{"compound": "MgHg2Te3", "space_group": "P-3m1", "method": "r2SCAN+rVV10", "volume [A^3/atom]": 27.4}
{"compound": "RbPrSe2 (rubidium praseodymium selenide)", "space_group": "R-3m, rhombohedral", "system": "(10-10) in-plane biaxial strain of +0.8%", "method": "PBEsol+SOC", "magnetization M [μB per atom]": 0.49}
{"compound": "BaTaP2 (barium tantalum phosphide)", "space_group": "R-3m, rhombohedral", "method": "DFT-PBEsol", "frequency of the lowest Γ-point optical mode (negative values denote imaginary frequencies) [cm^-1]": 80.36}
{"compound": "intermetallic FeIn4", "space_group": "Im-3m, cubic", "method": "DFT-r2SCAN", "magnetization M [μB per atom]": 0.42}